r2SCAN predicts that magnesium rhodium fluoride (MgRhF$_6$) (P312) has a shear modulus of 37.6 GPa, a Young's modulus of 95.8 GPa, a Poisson ratio of 0.27, a density of 4.31 g/cm³, a hydrostatic bulk modulus of 69.8 GPa and a universal anisotropy index of 0.57.
HSE06 predicts that VOF2 (P21/c) has a theoretical band gap of 3.7 eV.
r²SCAN+rVV10 shifted to the HSE06 gap predicts that francium europium chloride (FrEuCl$_3$) (I4/mcm) has a refractive index at 589 nm (across c) of 1.71 and a refractive index at 589 nm (along c) of 1.72.
r2SCAN gives FeAuZn intermetallic (P4/nmm) a volume of 14 Å³/atom.
r2SCAN predicts that Mg$_2$Ir$_2$Al$_3$ intermetallic (C2/m) has a theoretical band gap with spin-orbit coupling of 0.00 eV.
r2SCAN gives C15 LaMg2 (Fd-3m) a reflectance (450 nm) of 56 %, a reflectance (550 nm) of 69 %, a reflectance (633 nm) of 70 % and a reflectance (650 nm) of 69 %.
r2SCAN predicts that YZr$_3$C$_2$S$_2$ (P3m1) has a plasma frequency of 3.19 eV, a rms Fermi velocity of 4.11 ×10⁵ m/s, a resistivity times mean free path of 21.2 ×10⁻¹⁶ Ω m², a lowest plasma frequency of 1.48 eV, a highest plasma frequency of 3.77 eV and a resistivity times mean free path along best axis of 15.8 ×10⁻¹⁶ Ω m².
r2SCAN predicts that barium chromium palladium arsenide (BaCrPdAs$_2$) (I$\bar{4}$m2) has a states at the Fermi level of 0.60 per eV per atom.